Calculated properties

Calculations on the Ca3AuIn3Ge2 (10-10) surface [P-62m] (12.7 Å slab) with HSE06 hybrid DFT yield a theoretical electronic band gap of 0.00 eV.

Calculations on In2TeS4 [I4/m] with HSE06 hybrid DFT yield a theoretical electronic band gap of 2.40 eV.

With HSE06 hybrid DFT, we obtain for K2RbTlCd2Si2S8 [P222] a theoretical electronic band gap of 3.83 eV.

Calculations on the GaAl4As2Sb3 (010) surface [Cm] (4.2 Å slab) with DFT-LDA yield a theoretical electronic band gap of 1.60 eV.

Calculations on the Fr2AgAuCl6 (100) surface [I4/mmm] (3.6 Å slab) with HISS yield a theoretical electronic band gap of 3.21 eV.

With DFT (PBEsol), we obtain for CdRh4Zn2Ge [P4/mmm] a theoretical electronic band gap of 0.00 eV.

Calculations on the VMoMnFeAl (11-20) surface [R3m] (4.1 Å slab) with DFT (PBEsol) yield a theoretical electronic band gap of 0.00 eV.

With HSE12, we obtain for SrIr2Si2 [I4/mmm] a theoretical electronic band gap of 0.00 eV.

Calculations on Rh2CoCu2Al5 [Amm2] with HSE06 hybrid DFT yield a theoretical electronic band gap of 0.00 eV.

Calculations on the PbMn2Cl6 (11-20) surface [P-31m] (9.7 Å slab) with HSE12s yield a theoretical electronic band gap of 4.43 eV.

Calculations on the Ni2GaSi (110) surface [P4/mmm] (7.9 Å slab) with r2SCAN meta-GGA yield a theoretical electronic band gap of 0.00 eV.

With HSE06 hybrid DFT, we obtain for the AgZnVO4 (100) surface [I-4] (5.1 Å slab) a theoretical electronic band gap of 3.91 eV.